Simulation summary

| compound | case | theory | remark | result |
|---|---|---|---|---|
| dissociation of MoCl$_{5}$* into MoCl$_{4}$* and Cl* on the Si-terminated (112) surface of tetragonal MoSi$_{2}$ precovered with 16.9 Si/nm² | 1.24 nm² cell | harmonic transition-state theory on RPBE//rev-vdW-DF2 | the layer has a lower arrangement that the search missed; the surface itself rearranges; counts from the reactant's rearranged layer; the top may be too high, as its layer is in a higher form than the reactant's; may be too fast, as any rise to the separated fragments isn't counted | log10 of the reaction probability per gas-surface collision at 300 °C 0.0 |
| reaction Ru(dmpd)2* → Ru(CH3C(CH)CHC(CH2)CH3)(dmpd)* + H* on Ru(0001) precovered with 10.1 H per nm² | 1.59 nm² cell, dmpd: 2,4-dimethylpentadienyl | harmonic transition-state theory on RPBE//rev-vdW-DF2 | the barrier may be too high, as the path starts above the reactants' lowest state; the search may have missed a lower arrangement of the layer; any barrier to entering the layer is left out; only an estimate, as no saddle converged; may be too fast, as any rise to the separated fragments isn't counted | log10(s$_{r}$) at 300 °C, with s$_{r}$ the reactive sticking coefficient without blocking by the layer -26.2 |